First-principles data

- rhombohedral Al4C2Ge in R3m, at 6 GPa: DFT (r2SCAN) (remark: doubtful: the k-mesh, or the interpolation on it, may be too coarse) D(EF) 0.268 states/eV per atom
- PbGeO2 in Cm: rSCAN calculated energy gap 1.75 eV
- hexagonal TiMoSe2S2 in P-6m2, -1% biaxial strain in the (0001) plane: GFN1-xTB (tight binding) (remark: doubtful: it relaxed to a cell whose proportions differ from the given one's by over 8%) strain energy per atom 1.634 meV per atom, average in-plane stress (σxx + σyy)/2 (tensile > 0) -1.526 GPa
- monoclinic Ba3Cd2As4 in C2/m: DFT (PBEsol) calculated energy gap 0.00 eV